{"formula": "barium sulfite", "sg": "Pm, no. 6", "xc": "r²SCAN", "nearest-neighbour bond length d(S–O) [angstrom]": 1.54, "nearest-neighbour bond length d(Ba–O) [angstrom]": 2.78}
{"formula": "CsPaH2Cl8", "sg": "P-1, no. 2", "xc": "r2SCAN+rVV10", "nearest-neighbour bond length d(H–Cl) [angstrom]": 1.29, "nearest-neighbour bond length d(Pa–Cl) [angstrom]": 2.54, "nearest-neighbour bond length d(Cs–Cl) [angstrom]": 3.63}